Relaxed structures from a DFT study of Ge on P's site at the In core of the 30° Shockley partial in InP (F-43m)

They can include metastable forms and reference structures, such as a clean host or a free molecule. Learned potentials proposed many of the starting structures, and made any amorphous part.

The defect in the dipole's cell (GeIn288P287, charge +2, net moment 1 μB), relaxed in r2SCAN:
576
Lattice="22.3452 -20.4671 0.9988 21.172 20.4671 -0.9253 0 0 16.707" pbc="T T T"
P 13.013 9.766 -0.39
P 27.512 9.787 -0.252
In 15.434 10.626 -0.277
In 29.908 10.643 -0.344
P 15.466 13.193 -0.266
P 17.896 6.386 -0.222
P 25.141 6.375 -0.184
In 20.311 7.227 -0.185
In 27.536 7.239 -0.238
P 20.284 9.782 -0.208
In 22.695 10.629 -0.201
P 22.7 13.185 -0.17
In 17.891 14.034 -0.182
In 25.104 14.038 -0.202
P 22.809 2.965 -0.094
In 17.969 3.835 -0.147
In 25.204 3.823 -0.112
P 17.978 16.597 -0.094
P 25.132 16.591 -0.123
In 20.4 17.466 -0.069
In 15.864 0.439 0.041
In 22.949 0.413 0.042
P 13.525 -0.481 0.142
P 25.554 -3.846 0.225
In 20.704 -2.984 0.177
In 13.551 -3.034 0.293
In 27.967 -3.009 0.273
P 30.529 -7.24 0.401
P 32.967 -3.767 0.436
In 11.178 -6.563 0.48
In 32.955 -6.36 0.495
P 11.229 -4.05 0.492
P 8.741 -7.285 0.616
In 6.349 -3.007 0.734
In 35.413 -2.985 0.819
P 6.391 -0.446 0.867
In 4.058 0.468 0.982
P 42.94 -0.438 1.076
In 40.55 0.43 1.128
P 35.632 -0.412 1.192
P 4.409 3.001 1.237
In 6.863 3.83 1.302
P 6.923 6.385 1.421
In 35.96 3.931 1.5
P 35.978 6.465 1.549
P 9.975 -0.638 1.63
In 9.363 7.196 1.621
P 11.895 2.916 1.72
P 33.546 3.158 1.727
In 31.134 7.31 1.719
P 31.132 9.845 1.734
In 11.8 10.649 1.674
P 14.25 6.371 1.773
P 28.755 6.411 1.849
P 16.656 9.783 1.821
In 26.307 10.636 1.844
In 14.306 3.816 1.851
In 28.787 3.864 1.929
P 21.525 6.376 1.912
In 16.67 7.224 1.856
In 23.931 7.227 1.905
P 23.904 9.781 1.885
In 19.075 10.628 1.88
P 19.096 13.188 1.908
P 26.306 13.188 1.873
In 21.509 14.041 1.928
P 19.186 2.974 1.964
P 26.414 2.972 1.985
In 21.593 3.823 1.984
P 21.574 16.6 2.015
In 23.984 17.468 1.992
P 31.303 -0.457 2.121
P 24.169 -0.445 2.14
In 12.246 0.407 2.145
In 19.355 0.426 2.146
In 26.555 0.42 2.126
In 33.538 0.674 2.138
In 21.948 -16.615 2.233
P 16.956 -0.428 2.19
P 19.533 -17.481 2.273
P 22.01 -14.059 2.326
In 24.429 -13.21 2.337
In 21.997 -6.393 2.344
P 21.919 -3.838 2.275
In 17.105 -2.979 2.301
In 24.327 -2.998 2.293
In 17.219 -13.172 2.387
P 24.448 -10.651 2.372
P 17.206 -10.626 2.421
In 19.619 -9.785 2.373
In 26.871 -9.812 2.42
P 19.585 -7.234 2.359
P 26.858 -7.25 2.394
In 14.756 -6.397 2.445
P 14.711 -3.844 2.408
P 29.231 -3.843 2.384
In 29.283 -6.412 2.469
In 9.964 -3.101 2.474
In 31.658 -3.006 2.454
P 31.729 -10.695 2.568
In 12.376 -9.803 2.563
P 12.359 -7.259 2.606
P 34.167 -7.24 2.615
In 7.535 -6.436 2.713
In 36.6 -6.423 2.815
P 7.562 -3.887 2.772
In 7.822 0.428 2.799
P 36.665 -3.85 2.893
In 39.112 -3.024 2.993
P 2.968 -0.439 3.088
In 0.582 0.436 3.136
P 39.355 -0.463 3.201
In 36.994 0.417 3.256
P 8.136 2.926 3.375
P 37.117 2.981 3.542
In 10.595 3.719 3.747
P 10.586 6.302 3.732
In 34.778 7.293 3.655
In 32.337 4.011 3.82
P 32.35 6.526 3.803
In 13.004 7.199 3.841
P 13.01 9.773 3.781
In 29.922 10.668 3.836
In 27.541 7.258 3.938
P 27.522 9.806 3.926
In 15.433 10.623 3.9
P 15.462 13.191 3.915
P 15.532 2.963 3.975
P 30.014 2.991 3.999
In 17.954 3.816 4.036
P 17.89 6.372 3.957
P 25.148 6.384 3.995
In 20.306 7.222 3.994
P 20.288 9.78 3.97
In 22.699 10.634 3.977
P 22.717 13.193 4.007
In 17.886 14.03 3.998
In 25.125 14.054 3.975
P 22.813 2.971 4.084
In 25.205 3.832 4.065
P 17.952 16.593 4.085
P 25.195 16.614 4.052
In 20.375 17.457 4.109
P 27.737 -0.459 4.242
P 20.587 -0.437 4.225
In 15.667 0.421 4.242
In 22.977 0.422 4.222
In 30.096 0.43 4.201
P 23.133 -17.475 4.319
In 25.558 -16.613 4.331
In 18.348 -16.608 4.373
P 25.631 -14.057 4.429
In 20.812 -13.199 4.42
P 23.21 -7.242 4.44
In 18.382 -6.39 4.45
P 18.316 -3.839 4.385
P 25.56 -3.849 4.394
In 20.714 -2.988 4.357
In 27.977 -3.012 4.445
P 13.226 -0.436 4.37
P 18.398 -14.053 4.461
In 28.058 -13.215 4.501
P 28.091 -10.652 4.521
P 20.818 -10.643 4.458
In 16.008 -9.787 4.52
In 23.235 -9.799 4.457
P 15.977 -7.241 4.516
In 25.63 -6.408 4.471
In 13.478 -2.984 4.475
P 13.604 -10.641 4.617
In 30.521 -9.814 4.637
P 30.53 -7.237 4.58
P 32.985 -3.765 4.576
In 32.954 -6.361 4.677
In 11.114 -6.35 4.668
P 11.06 -3.763 4.686
P 8.735 -7.251 4.796
In 6.439 -3.001 4.902
In 35.444 -3.022 4.984
P 6.731 -0.441 4.992
In 4.286 0.427 5.128
P 35.786 -0.47 5.349
P 42.883 -0.448 5.268
In 40.506 0.433 5.325
In 33.549 0.668 5.329
P 4.445 2.98 5.404
In 6.886 3.813 5.46
In 35.978 3.927 5.64
P 6.934 6.374 5.585
P 35.984 6.462 5.725
In 9.367 7.196 5.791
In 11.799 10.652 5.85
P 11.844 2.881 5.926
P 33.573 3.135 5.861
P 14.236 6.346 5.948
In 31.132 7.313 5.907
P 31.131 9.847 5.916
In 14.278 3.784 6.037
P 28.753 6.41 6.019
In 16.658 7.211 6.031
P 16.652 9.773 5.997
In 26.304 10.632 6.022
P 19.191 2.975 6.139
In 28.788 3.862 6.064
P 21.526 6.377 6.09
In 23.931 7.227 6.081
P 23.902 9.78 6.064
In 19.072 10.622 6.054
P 19.097 13.183 6.082
P 26.299 13.182 6.058
In 21.512 14.041 6.1
In 23.991 17.477 6.148
P 26.415 2.971 6.159
In 21.597 3.824 6.161
P 21.582 16.601 6.176
P 16.974 -0.437 6.29
P 24.166 -0.444 6.333
P 31.445 -0.403 6.268
In 19.367 0.426 6.285
In 26.552 0.42 6.321
P 19.523 -17.479 6.45
In 21.938 -16.61 6.413
P 22.006 -14.055 6.503
In 24.424 -13.198 6.515
P 24.449 -10.642 6.548
P 19.585 -7.233 6.543
In 21.998 -6.393 6.525
P 14.711 -3.853 6.535
P 21.922 -3.838 6.457
In 17.103 -2.987 6.46
In 24.331 -2.998 6.466
In 17.223 -13.172 6.561
P 17.208 -10.626 6.604
In 19.62 -9.785 6.552
In 26.874 -9.803 6.602
P 26.867 -7.24 6.571
In 14.761 -6.404 6.602
P 29.253 -3.827 6.55
In 31.679 -2.965 6.596
In 12.107 0.4 6.566
P 31.73 -10.695 6.744
In 12.375 -9.807 6.695
P 12.361 -7.266 6.695
In 29.293 -6.399 6.652
P 34.164 -7.237 6.793
In 7.528 -6.449 6.907
In 9.929 -3.1 6.916
In 36.599 -6.427 7
P 7.531 -3.905 6.995
P 36.656 -3.854 7.086
In 39.1 -3.018 7.179
P 2.993 -0.427 7.182
In 7.68 0.443 7.226
In 0.599 0.437 7.265
P 39.309 -0.453 7.405
In 36.95 0.472 7.463
P 8.091 2.96 7.576
P 9.933 -0.629 7.741
P 37.112 3.013 7.716
In 34.774 7.314 7.821
In 10.563 3.736 7.943
P 10.577 6.312 7.91
P 13.014 9.763 7.947
In 32.341 3.945 7.957
P 32.366 6.477 7.969
In 13.002 7.195 8.013
In 29.908 10.644 8.019
P 15.558 2.971 8.149
P 17.895 6.387 8.134
In 27.536 7.239 8.114
P 20.284 9.783 8.149
P 27.512 9.787 8.104
In 15.434 10.624 8.076
P 15.467 13.191 8.095
P 29.997 3.023 8.161
In 17.968 3.836 8.209
In 25.204 3.825 8.241
P 25.141 6.377 8.173
In 20.31 7.228 8.171
In 22.694 10.63 8.155
P 22.7 13.186 8.187
In 17.891 14.035 8.171
In 25.104 14.038 8.154
P 17.981 16.599 8.248
P 25.133 16.592 8.232
In 30.164 0.487 8.317
P 22.809 2.966 8.262
In 20.402 17.466 8.278
P 20.547 -0.431 8.409
P 27.807 -0.448 8.399
In 15.863 0.44 8.396
In 22.95 0.414 8.406
P 23.139 -17.476 8.487
In 25.567 -16.616 8.491
In 20.705 -2.983 8.534
P 13.525 -0.481 8.497
In 18.356 -16.603 8.553
P 18.4 -14.05 8.638
P 25.633 -14.06 8.596
In 20.814 -13.197 8.6
P 20.822 -10.643 8.635
In 23.238 -9.797 8.636
P 23.218 -7.24 8.616
In 18.369 -6.383 8.628
In 25.637 -6.402 8.649
P 18.298 -3.829 8.563
P 25.566 -3.842 8.562
In 13.551 -3.034 8.648
In 27.984 -3.009 8.612
In 28.064 -13.227 8.669
P 28.093 -10.661 8.696
In 15.994 -9.779 8.696
P 15.959 -7.229 8.697
P 32.957 -3.76 8.722
P 13.579 -10.609 8.791
In 30.521 -9.817 8.816
P 30.529 -7.24 8.759
In 11.178 -6.562 8.836
P 11.229 -4.05 8.847
In 32.952 -6.357 8.862
P 8.741 -7.285 8.975
In 6.35 -3.007 9.089
In 35.408 -3.038 9.175
P 6.391 -0.446 9.222
In 4.058 0.466 9.338
P 42.929 -0.438 9.437
P 35.701 -0.456 9.517
In 40.535 0.43 9.498
P 4.407 2.999 9.592
In 6.862 3.827 9.655
In 35.986 3.944 9.82
P 6.921 6.38 9.775
P 35.981 6.473 9.891
P 9.975 -0.639 9.984
In 33.533 0.667 9.955
In 9.361 7.192 9.974
In 11.803 10.636 10.016
P 11.894 2.916 10.073
P 33.569 3.154 10.054
P 14.247 6.374 10.124
In 31.146 7.288 10.074
P 31.138 9.828 10.091
In 14.305 3.819 10.204
P 28.76 6.407 10.198
In 16.667 7.227 10.21
P 16.652 9.786 10.178
P 23.903 9.782 10.241
In 19.07 10.631 10.234
In 26.306 10.635 10.199
P 26.305 13.187 10.228
P 19.185 2.975 10.319
P 26.42 2.965 10.334
In 21.593 3.824 10.339
In 28.789 3.86 10.255
P 21.524 6.377 10.267
In 23.93 7.228 10.26
P 19.091 13.191 10.264
In 21.506 14.043 10.282
In 23.981 17.468 10.346
P 31.361 -0.423 10.448
P 21.57 16.602 10.367
P 16.954 -0.428 10.546
P 24.195 -0.443 10.493
In 12.245 0.408 10.499
In 19.354 0.427 10.502
In 26.59 0.414 10.478
P 19.529 -17.48 10.627
In 21.946 -16.615 10.587
P 21.932 -3.835 10.625
In 24.345 -2.998 10.641
P 22.008 -14.059 10.68
In 17.224 -13.169 10.735
In 24.428 -13.209 10.69
P 24.448 -10.651 10.725
In 19.621 -9.783 10.725
P 19.588 -7.231 10.711
P 26.864 -7.246 10.747
In 22.001 -6.39 10.697
P 29.235 -3.831 10.71
In 17.105 -2.979 10.656
P 17.208 -10.624 10.772
In 26.871 -9.809 10.776
In 14.756 -6.399 10.799
In 29.29 -6.402 10.835
P 14.711 -3.846 10.762
In 9.964 -3.101 10.829
In 31.675 -2.994 10.792
P 31.728 -10.703 10.923
In 12.377 -9.808 10.916
P 12.359 -7.264 10.96
P 34.168 -7.269 10.959
In 7.533 -6.435 11.07
P 7.561 -3.886 11.127
In 36.586 -6.415 11.172
In 7.822 0.428 11.153
P 36.684 -3.843 11.251
In 39.112 -3.022 11.334
P 2.963 -0.439 11.443
In 0.575 0.434 11.494
P 39.297 -0.451 11.562
In 36.946 0.487 11.631
P 8.136 2.925 11.729
P 37.11 3.028 11.894
In 34.784 7.283 12.006
In 10.595 3.719 12.101
P 10.586 6.3 12.086
P 13.007 9.771 12.135
In 32.325 3.95 12.168
P 32.367 6.475 12.153
In 13.003 7.201 12.194
In 29.925 10.661 12.188
P 15.529 2.966 12.329
P 17.887 6.374 12.311
P 25.15 6.381 12.346
In 20.303 7.224 12.348
In 27.543 7.251 12.289
P 20.285 9.782 12.323
P 27.524 9.801 12.278
In 15.425 10.632 12.256
In 22.696 10.635 12.331
P 15.453 13.2 12.273
In 25.122 14.054 12.329
P 22.817 2.968 12.435
P 29.992 3.005 12.352
In 17.953 3.817 12.39
In 25.21 3.828 12.415
P 22.714 13.194 12.361
In 17.877 14.039 12.351
P 17.947 16.603 12.437
P 25.192 16.614 12.406
In 30.149 0.467 12.548
In 20.37 17.458 12.462
P 27.794 -0.459 12.59
P 20.594 -0.437 12.576
In 15.665 0.423 12.596
In 22.987 0.418 12.569
P 23.127 -17.478 12.674
In 18.359 -16.597 12.728
In 25.553 -16.618 12.685
P 18.321 -3.839 12.737
P 25.574 -3.843 12.745
In 20.722 -2.989 12.708
P 13.225 -0.437 12.724
P 25.623 -14.064 12.783
P 18.398 -14.044 12.815
In 20.814 -13.194 12.774
P 20.818 -10.639 12.812
In 23.236 -9.796 12.81
P 23.213 -7.239 12.793
In 18.382 -6.391 12.803
In 25.635 -6.404 12.824
In 13.478 -2.985 12.828
In 28.001 -3.021 12.793
In 28.05 -13.225 12.854
P 28.08 -10.667 12.874
In 16.007 -9.79 12.873
P 30.525 -7.265 12.932
P 15.978 -7.244 12.869
Ge 32.983 -3.758 12.917
P 13.604 -10.65 12.969
In 30.506 -9.826 12.99
In 11.115 -6.353 13.021
In 32.952 -6.357 13.025
P 11.06 -3.766 13.04
P 8.736 -7.257 13.149
In 6.436 -3 13.257
P 6.731 -0.441 13.346
In 35.428 -3.011 13.352
In 4.287 0.426 13.48
P 42.862 -0.445 13.62
P 35.731 -0.424 13.713
In 40.48 0.435 13.679
P 4.444 2.978 13.757
In 6.886 3.811 13.813
P 6.933 6.371 13.937
In 35.985 3.936 14.018
P 35.98 6.468 14.087
In 9.366 7.194 14.145
In 33.548 0.649 14.234
P 33.567 3.145 14.248
In 11.802 10.644 14.213
P 11.844 2.882 14.281
P 14.233 6.351 14.306
In 31.142 7.293 14.254
P 16.648 9.776 14.349
P 31.135 9.832 14.263
In 14.276 3.788 14.392
In 28.781 3.864 14.44
P 21.526 6.376 14.44
P 28.756 6.409 14.373
In 16.656 7.214 14.385
In 23.931 7.225 14.432
P 23.901 9.779 14.415
In 19.068 10.626 14.407
In 26.304 10.629 14.373
P 19.093 13.187 14.433
P 26.299 13.18 14.409
P 19.192 2.974 14.49
P 26.413 2.965 14.511
In 21.598 3.823 14.511
In 21.508 14.042 14.453
P 21.576 16.602 14.532
In 23.986 17.477 14.502
P 16.974 -0.438 14.641
In 19.368 0.425 14.634
P 24.178 -0.446 14.679
P 31.361 -0.429 14.683
In 26.569 0.413 14.662
P 19.516 -17.478 14.808
In 21.934 -16.611 14.768
P 21.929 -3.837 14.81
In 17.104 -2.987 14.811
In 24.341 -3 14.819
P 22.002 -14.056 14.858
In 17.223 -13.17 14.919
In 24.42 -13.201 14.869
P 24.444 -10.645 14.902
In 19.62 -9.784 14.906
P 19.585 -7.232 14.896
P 26.862 -7.246 14.925
In 21.999 -6.392 14.878
P 14.712 -3.855 14.887
P 29.218 -3.832 14.933
In 12.107 0.401 14.919
P 17.207 -10.624 14.959
In 12.377 -9.814 15.049
In 26.869 -9.807 14.953
P 12.362 -7.271 15.047
In 14.761 -6.406 14.956
In 29.29 -6.403 14.992
In 31.664 -3.022 14.977
P 31.73 -10.701 15.095
P 34.165 -7.26 15.148
In 7.527 -6.449 15.257
P 7.531 -3.905 15.347
In 9.929 -3.1 15.268
In 36.582 -6.407 15.355
P 36.669 -3.831 15.451
In 39.101 -3.015 15.543
P 2.993 -0.428 15.532
In 0.599 0.436 15.609
In 7.681 0.444 15.579
P 39.282 -0.446 15.764
In 36.924 0.491 15.852
P 8.092 2.961 15.93
P 9.933 -0.629 16.093
P 37.108 3.03 16.094
In 34.772 7.313 16.19
In 10.563 3.737 16.297
P 10.577 6.313 16.265
P 32.361 6.483 16.331
In 32.328 3.951 16.357
In 13.002 7.197 16.375
P 15.559 2.971 16.502
P 29.984 3.027 16.537
In 30.129 0.492 16.724
P 23.139 -17.477 16.839
In 25.566 -16.616 16.843
P 20.546 -0.432 16.758
P 27.777 -0.45 16.768
In 18.354 -16.598 16.913
P 25.633 -14.06 16.948
P 18.298 -3.83 16.915
P 18.399 -14.047 16.995
In 20.813 -13.196 16.955
In 28.064 -13.228 17.02
P 28.092 -10.662 17.047
P 20.821 -10.642 16.99
In 23.237 -9.798 16.99
P 23.214 -7.242 16.971
In 18.369 -6.384 16.981
In 25.633 -6.405 17
P 13.578 -10.61 17.149
In 15.993 -9.78 17.053
P 15.959 -7.229 17.051
In 30.521 -9.816 17.162
